Simulation summary

According to DFT-r2SCAN, t-HfO₂:Yb (P42/nmc) with 18.8% Yb on the cation sublattice and 4.69% charge-compensating V_O on the O sublattice (cell and ions relaxed to zero stress, single Hf₂₆Yb₆O₆₁ SQS cell) (remark: the same calculation in r2SCAN+rVV10 missed its lab check; the tetragonal cell is distorted, and is tetragonal only on average; nearer to cubic than to tetragonal) has a mean static permittivity (at fixed strain) of 28.5, a lowest principal static permittivity (at fixed strain) of 23.8, a middle principal static permittivity (at fixed strain) of 28.8 and a highest principal static permittivity (at fixed strain) of 33.0. At the DFT (LDA) level, t-ZrO₂:Lu (P42/nmc) with 6.25% Lu on the cation sublattice and 1.56% charge-compensating V_O on the O sublattice (cell and ions relaxed to zero stress, single Zr₃₀Lu₂O₆₃ SQS cell) (remark: the same calculation in r2SCAN+rVV10 missed its lab check) shows a mean static permittivity (at fixed strain) of 36.0, a lowest principal static permittivity (at fixed strain) of 22.7, a middle principal static permittivity (at fixed strain) of 41.7 and a highest principal static permittivity (at fixed strain) of 43.5. At the r²SCAN+rVV10 level, polar Pca2₁ Hf₀.₅Zr₀.₅O₂ containing Ga on 6.25% of cation sites together with compensating O-site vacancies on 1.56% of O sites ((001) film, biaxial strain ε = -1%, one quasi-random cation arrangement in a Hf₁₅Zr₁₅Ga₂O₆₃ cell) (remark: not checked against measurements) shows a mean static permittivity (at fixed strain) of 23.7, a static permittivity normal to the film (at fixed strain) of 27.5, a mean optical permittivity of 4.84, a static permittivity along the long axis a (at fixed strain) of 19.7, a static permittivity along b (at fixed strain) of 23.7 and a static permittivity along the polar axis c (at fixed strain) of 27.5. At the DFT-PBEsol level, tetragonal (P42/nmc) ZrO2 with Lu on 3.12% of the cation sites and Nb on 3.12% of the cation sites (stress-free, one quasi-random Zr30LuNbO64 cell) (remark: the same calculation in r2SCAN+rVV10 missed its lab check) shows a mean static permittivity (at fixed strain) of 51.7, a lowest principal static permittivity (at fixed strain) of 20.2, a middle principal static permittivity (at fixed strain) of 65.2 and a highest principal static permittivity (at fixed strain) of 69.7. According to r²SCAN+rVV10, Hf₀.₅Zr₀.₅O₂ (T phase, P42/nmc symmetry) (film constrained in plane to the (001) net of the polar phase, biaxially strained by -2%, own lowest-energy orientation, alloy modeled by one Hf₁₆Zr₁₆O₆₄ SQS) (remark: this method missed its lab check; functionals disagree widely) has a mean static permittivity (at fixed strain) of 57.3, a static permittivity normal to the film (at fixed strain, with its fourfold axis along the film's normal) of 17.3, a lowest principal static permittivity (at fixed strain) of 17.3, a middle principal static permittivity (at fixed strain) of 65.3 and a highest principal static permittivity (at fixed strain) of 89.3. According to DFT-PBEsol, monoclinic (P21/c) HfO2 with Al on 6.25% of the cation sites, Sc on 6.25% of the cation sites and compensating vacancies on 3.12% of the O sites (stress-free, one quasi-random Hf28Al2Sc2O62 cell) has a mean static permittivity (at fixed strain) of 18.3, a lowest principal static permittivity (at fixed strain) of 15.6, a middle principal static permittivity (at fixed strain) of 18.9 and a highest principal static permittivity (at fixed strain) of 20.5. According to DFT-PBEsol, tetragonal ZrO₂ (P42/nmc) doped with nitrogen on 3.12% of the anion sites, charge-balanced by oxygen vacancies on 1.56% of the O sites (in-plane lattice fixed to that of the (111)-oriented polar phase under -2% biaxial strain, own lowest-energy orientation, Zr₃₂O₆₁N₂ supercell) (remark: the same calculation in r2SCAN+rVV10 missed its lab check; the tetragonal cell is distorted, and is tetragonal only on average) has a mean static permittivity (at fixed strain) of 46.2, a static permittivity normal to the film (at fixed strain, with its fourfold axis at about 55° to the film's normal) of 62.7, a lowest principal static permittivity (at fixed strain) of 21.2, a middle principal static permittivity (at fixed strain) of 38.1 and a highest principal static permittivity (at fixed strain) of 79.2. At the r²SCAN+rVV10 level, gadolinium-doped ZrO₂, monoclinic P21/c polymorph, 6.25% cation-site substitution, 1.56% of O sites vacant as compensation (film constrained in plane to the (111) net of the polar phase, biaxially strained by +2%, own lowest-energy orientation, alloy modeled by one Zr₃₀Gd₂O₆₃ SQS) (remark: not checked against measurements) shows a mean static permittivity (at fixed strain) of 21.0, a static permittivity normal to the film (at fixed strain, with its long axis at about 55° to the film's normal, its twofold axis at about 55° to the film's normal and the normal within its obtuse angle) of 21.5, a mean optical permittivity of 4.95, a lowest principal static permittivity (at fixed strain) of 18.3, a middle principal static permittivity (at fixed strain) of 22.1 and a highest principal static permittivity (at fixed strain) of 22.6. At the DFT-r2SCAN level, Ce-doped tetragonal HfO₂ (P42/nmc) with 12.5% of the cation sites substituted (film constrained in plane to the (111) net of the polar phase, biaxially strained by -2%, own lowest-energy orientation, alloy modeled by one Hf₂₈Ce₄O₆₄ SQS) (remark: the same calculation in r2SCAN+rVV10 missed its lab check; the tetragonal cell is distorted, and is tetragonal only on average) shows a mean static permittivity (at fixed strain) of 26.1, a static permittivity normal to the film (at fixed strain, with its fourfold axis at about 55° to the film's normal) of 21.8, a lowest principal static permittivity (at fixed strain) of 18.0, a middle principal static permittivity (at fixed strain) of 25.2 and a highest principal static permittivity (at fixed strain) of 35.1. According to DFT-r2SCAN, monoclinic (P21/c) HfO2 (clamped to the polar phase's (001) plane at -2% biaxial strain, in its own lowest orientation) (remark: not checked against measurements) has a mean static permittivity (at fixed strain) of 16.8, a static permittivity normal to the film (at fixed strain, with its long axis along the film's normal and its twofold axis in the film's plane) of 14.5, a mean optical permittivity of 4.58, a lowest principal static permittivity (at fixed strain) of 14.1, a middle principal static permittivity (at fixed strain) of 17.8 and a highest principal static permittivity (at fixed strain) of 18.6. According to DFT-PBEsol, polar orthorhombic (Pca21) Hf0.5Zr0.5O2 with Er on 6.25% of the cation sites and compensating vacancies on 1.56% of the O sites ((001) film at 0% biaxial strain, one quasi-random Hf15Zr15Er2O63 cell) (remark: not checked against measurements) has a mean static permittivity (at fixed strain) of 24.0, a static permittivity normal to the film (at fixed strain) of 25.3, a mean optical permittivity of 5.25, a static permittivity along the long axis a (at fixed strain) of 21.0, a static permittivity along b (at fixed strain) of 25.8 and a static permittivity along the polar axis c (at fixed strain) of 25.3. At the DFT-r2SCAN level, beryllium-doped HfO₂, monoclinic P21/c polymorph, 3.12% cation-site substitution, 1.56% of O sites vacant as compensation (film constrained in plane to the (001) net of the polar phase, biaxially strained by 0%, own lowest-energy orientation, alloy modeled by one Hf₃₁BeO₆₃ SQS) (remark: not checked against measurements) shows a mean static permittivity (at fixed strain) of 17.5, a static permittivity normal to the film (at fixed strain, with its long axis along the film's normal and its twofold axis in the film's plane) of 14.8, a mean optical permittivity of 4.50, a lowest principal static permittivity (at fixed strain) of 14.5, a middle principal static permittivity (at fixed strain) of 18.9 and a highest principal static permittivity (at fixed strain) of 19.1. At the r²SCAN+rVV10 level, yttrium–silicon co-doped tetragonal HfO₂ (P42/nmc), on 6.25% and 3.12% of cation sites respectively, with 1.56% of O sites vacant as compensation (cell and ions relaxed to zero stress, single Hf₂₉Y₂SiO₆₃ SQS cell) (remark: this method missed its lab check) shows a mean static permittivity (at fixed strain) of 38.6, a lowest principal static permittivity (at fixed strain) of 21.0, a middle principal static permittivity (at fixed strain) of 40.9 and a highest principal static permittivity (at fixed strain) of 53.9. According to DFT-HSE06, tetragonal (P42/nmc) HfO2 with Gd on 3.12% of the cation sites and Ta on 3.12% of the cation sites (stress-free, one quasi-random Hf30GdTaO64 cell) (remark: the same calculation in r2SCAN+rVV10 missed its lab check; the tetragonal cell is distorted, and is tetragonal only on average; the cell is held, and may deform if free; linear only in small fields) has a mean static permittivity (at fixed strain) of 47.3, a lowest principal static permittivity (at fixed strain) of 18.9, a middle principal static permittivity (at fixed strain) of 58.8 and a highest principal static permittivity (at fixed strain) of 64.2. According to DFT-PBEsol, polar orthorhombic (Pca21) Hf0.5Zr0.5O2 with Ca on 3.12% of the cation sites and compensating vacancies on 1.56% of the O sites ((111) film at -1% biaxial strain, one quasi-random Zr16Hf15CaO63 cell) (remark: not checked against measurements) has a mean static permittivity (at fixed strain) of 23.7, a static permittivity normal to the film (at fixed strain) of 24.8, a mean optical permittivity of 5.26, a static permittivity along the long axis a (at fixed strain) of 20.7, a static permittivity along b (at fixed strain) of 25.3 and a static permittivity along the polar axis c (at fixed strain) of 25.2. According to DFT-PBEsol, polar Pca2₁ ZrO₂ containing Cd on 3.12% of cation sites together with compensating O-site vacancies on 1.56% of O sites (cell and ions relaxed to zero stress, single Zr₃₁CdO₆₃ SQS cell) has a mean static permittivity (at fixed strain) of 26.2, a static permittivity along the long axis a (at fixed strain) of 22.6, a static permittivity along b (at fixed strain) of 28.1 and a static permittivity along the polar axis c (at fixed strain) of 27.9. According to r²SCAN+rVV10, polar Pca2₁ Hf₀.₅Zr₀.₅O₂ containing La on 6.25% of cation sites together with compensating O-site vacancies on 1.56% of O sites ((111) film, biaxial strain ε = +2%, one quasi-random cation arrangement in a Hf₁₅Zr₁₅La₂O₆₃ cell) (remark: not checked against measurements) has a mean static permittivity (at fixed strain) of 27.9, a static permittivity normal to the film (at fixed strain) of 26.2, a mean optical permittivity of 4.85, a static permittivity along the long axis a (at fixed strain) of 22.5, a static permittivity along b (at fixed strain) of 28.0 and a static permittivity along the polar axis c (at fixed strain) of 33.3. At the DFT-r2SCAN level, ZrO₂, tetragonal, S.G. P42/nmc, cation sites 3.12% Sc and 3.12% V (cell and ions relaxed to zero stress, single Zr₃₀ScVO₆₄ SQS cell) (remark: the same calculation in r2SCAN+rVV10 missed its lab check) shows a mean static permittivity (at fixed strain) of 48.1, a lowest principal static permittivity (at fixed strain) of 19.8, a middle principal static permittivity (at fixed strain) of 61.0 and a highest principal static permittivity (at fixed strain) of 63.6. At the DFT (LDA) level, Sn-doped tetragonal Hf₀.₅Zr₀.₅O₂ (P42/nmc) with 12.5% of the cation sites substituted (cell and ions relaxed to zero stress, single Hf₁₄Zr₁₄Sn₄O₆₄ SQS cell) (remark: the same calculation in r2SCAN+rVV10 missed its lab check) shows a mean static permittivity (at fixed strain) of 57.4, a lowest principal static permittivity (at fixed strain) of 19.0, a middle principal static permittivity (at fixed strain) of 72.2 and a highest principal static permittivity (at fixed strain) of 81.0. According to r²SCAN+rVV10, strontium-doped HfO₂, monoclinic P21/c polymorph, 3.12% cation-site substitution, 1.56% of O sites vacant as compensation (film constrained in plane to the (111) net of the polar phase, biaxially strained by -1%, own lowest-energy orientation, alloy modeled by one Hf₃₁SrO₆₃ SQS) (remark: not checked against measurements; the monoclinic phase is strongly distorted) has a mean static permittivity (at fixed strain) of 22.4, a static permittivity normal to the film (at fixed strain, with its long axis at about 55° to the film's normal, its twofold axis at about 55° to the film's normal and the normal within its acute angle) of 20.5, a mean optical permittivity of 4.51, a lowest principal static permittivity (at fixed strain) of 15.4, a middle principal static permittivity (at fixed strain) of 21.3 and a highest principal static permittivity (at fixed strain) of 30.6. According to r²SCAN+rVV10, strontium-doped Hf₀.₅Zr₀.₅O₂, monoclinic P21/c polymorph, 6.25% cation-site substitution, 3.12% of O sites vacant as compensation (cell and ions relaxed to zero stress, single Hf₁₅Zr₁₅Sr₂O₆₂ SQS cell) has a mean static permittivity (at fixed strain) of 18.6, a lowest principal static permittivity (at fixed strain) of 15.5, a middle principal static permittivity (at fixed strain) of 19.7 and a highest principal static permittivity (at fixed strain) of 20.4. According to r²SCAN+rVV10, t-Hf₀.₅Zr₀.₅O₂:Be (P42/nmc) with 3.12% Be on the cation sublattice and 1.56% charge-compensating V_O on the O sublattice (film constrained in plane to the (001) net of the polar phase, biaxially strained by -2%, own lowest-energy orientation, alloy modeled by one Zr₁₆Hf₁₅BeO₆₃ SQS) (remark: this method missed its lab check) has a mean static permittivity (at fixed strain) of 37.6, a static permittivity normal to the film (at fixed strain, with its fourfold axis in the film's plane) of 49.5, a lowest principal static permittivity (at fixed strain) of 18.7, a middle principal static permittivity (at fixed strain) of 39.2 and a highest principal static permittivity (at fixed strain) of 54.7. According to DFT (LDA), TiO₂ (anatase, 8 f.u. cell, 6 Hf in place of Ti) (stress-free C2/m structure, single quasirandom configuration, ideal anatase frame with a ≤ b, single-domain state at fixed strain and 0 K) (remark: the same calculation in r2SCAN+rVV10 missed its lab check) has a mean static permittivity of 18.3, a static permittivity along a of 20.7, a static permittivity along b of 19.9 and a static permittivity along c of 14.2. At the DFT-PBEsol level, Ti-doped polar orthorhombic HfO₂ (Pca2₁) with Ti on 6.25% of cation sites ((001) film, biaxial strain ε = +2%, one quasi-random cation arrangement in a Hf₃₀Ti₂O₆₄ cell) (remark: not checked against measurements) shows a mean static permittivity (at fixed strain) of 27.2, a static permittivity normal to the film (at fixed strain) of 27.4, a mean optical permittivity of 5.25, a static permittivity along the long axis a (at fixed strain) of 22.8, a static permittivity along b (at fixed strain) of 31.4 and a static permittivity along the polar axis c (at fixed strain) of 27.4.